DFT results

According to vdW-DF2, Au2BaGa2 (I4/mmm) has a density of states within about 0.2 eV of the Fermi level of 0.666 states/eV per atom.
According to DFT (r2SCAN), Au2Sb (Fm-3m) has a density of states within about 0.2 eV of the Fermi level of 0.339 states/eV per atom and a mean Fermi velocity of 8.998 10⁵ m/s.
At the BEEF-vdW level, CaIn4La (Imm2) (-3% uniaxial deformation along [100], cell otherwise fixed) shows a density of states within about 0.2 eV of the Fermi level of 0.565 states/eV per atom, an energy relative to the unstrained cell of 6.917 meV/atom and a uniaxial stress, positive in tension of -2.588 GPa.
At the BEEF-vdW level, AgLa2Rh2 (P2/m) (+2.4% biaxial strain parallel to (001)) shows a density of states within about 0.2 eV of the Fermi level of 0.636 states/eV per atom.
According to DFT (r2SCAN), α-Ti (+1% uniaxial deformation along [11-20], cell otherwise fixed) has a density of states within about 0.2 eV of the Fermi level of 0.946 states/eV per atom, a mean Fermi velocity of 3.088 10⁵ m/s, an energy relative to the unstrained cell of 1.073 meV/atom and a uniaxial stress, positive in tension of 1.871 GPa.
According to DFT (r2SCAN), Al2CuW (P4/mmm) has a density of states within about 0.2 eV of the Fermi level of 0.453 states/eV per atom.
At the HSEsol level, Al3NbPtTi (Amm2) shows a density of states within about 0.2 eV of the Fermi level of 0.399 states/eV per atom.
At the hybrid DFT (HSE06) level, CaIr2Y (P4/mmm) shows a density of states within about 0.2 eV of the Fermi level of 0.422 states/eV per atom, a shear modulus (Hill average) of 50.51 GPa, a Young's modulus (Hill average) of 131.1 GPa, an elastic constant C11 of 164.4 GPa, an elastic constant C12 of 84.82 GPa and an elastic constant C13 of 82.16 GPa.
According to TASK, H4Mg2Pd (I4/mmm) has a density of states within about 0.2 eV of the Fermi level of 0.093 states/eV per atom.
According to DFT-PBEsol, Mo2NbSi4Ti (Pm) has a density of states within about 0.2 eV of the Fermi level of 0.562 states/eV per atom, a shear modulus (Hill average) of 107.6 GPa, a Young's modulus (Hill average) of 273.9 GPa, a Poisson's ratio (Hill average) of 0.272, a longitudinal speed of sound in a polycrystal of 7.311 km/s and a transverse speed of sound in a polycrystal of 4.091 km/s.
According to LDA (VWN), AlMgZn (F-43m) has a density of states within about 0.2 eV of the Fermi level of 0.346 states/eV per atom and a mean Fermi velocity of 9.977 10⁵ m/s.
According to DFT (r2SCAN), C4Mo2NbV (Cmmm) has a density of states within about 0.2 eV of the Fermi level of 0.504 states/eV per atom.
At the r²SCAN+rVV10+SOC level, GeIn2Te4 (R3m) shows a density of states within about 0.2 eV of the Fermi level of 0.195 states/eV per atom.
At the hybrid DFT (HSE06) level, Al3N2Sb (P3m1) (on the lattice of Al3N2As) shows a density of states within about 0.2 eV of the Fermi level of 0.267 states/eV per atom.
According to hybrid DFT (HSE06), GeTe (Cmcm) has a density of states within about 0.2 eV of the Fermi level of 0.123 states/eV per atom.
According to WC, As2Ga5Sb3 (R3m) has a density of states within about 0.2 eV of the Fermi level of 0.034 states/eV per atom.
At the r²SCAN+SOC level, Cu3Sr (R-3m) shows a density of states within about 0.2 eV of the Fermi level of 0.368 states/eV per atom and a mean Fermi velocity of 6.843 10⁵ m/s.
According to DFT (r2SCAN), Cu2V (P6/mmm) has a density of states within about 0.2 eV of the Fermi level of 0.358 states/eV per atom, a mean Fermi velocity of 3.926 10⁵ m/s, a Drude plasma energy (mean over directions) of 3.901 eV, a Drude plasma energy (in the basal plane) of 2.102 eV, a Drude plasma energy (along c) of 6.068 eV and a resistivity times mean free path, ρλ (mean over directions) of 16.89 10⁻¹⁶ Ω m².
At the TASK level, S5SnZn4 (I4/mmm) shows a density of states within about 0.2 eV of the Fermi level of 0.105 states/eV per atom.
At the r²SCAN+SOC level, TaWCN (Pmm2) shows a density of states within about 0.2 eV of the Fermi level of 0.062 states/eV per atom.
At the hybrid DFT (HSE06) level, CNZr4 (Cmmm) shows a density of states within about 0.2 eV of the Fermi level of 0.398 states/eV per atom, a shear modulus (Hill average) of 108.2 GPa, a Young's modulus (Hill average) of 271.1 GPa, a Poisson's ratio (Hill average) of 0.252, a longitudinal speed of sound in a polycrystal of 7.044 km/s and a transverse speed of sound in a polycrystal of 4.056 km/s.
At the HSE12s level, 3R-NbSe2 (-1.5% uniaxial deformation along [11-20], cell otherwise fixed) shows a density of states within about 0.2 eV of the Fermi level of 0.750 states/eV per atom and a mean Fermi velocity of 2.840 10⁵ m/s.
At the optB86b-vdW level, C11b AlCr2 (I4/mmm) shows a density of states within about 0.2 eV of the Fermi level of 0.865 states/eV per atom and a mean Fermi velocity of 2.701 10⁵ m/s.
According to DFT (r2SCAN), CdMgSe2 (P4/mmm) (using the CdMgS2 cell parameters) has a density of states within about 0.2 eV of the Fermi level of 0.050 states/eV per atom.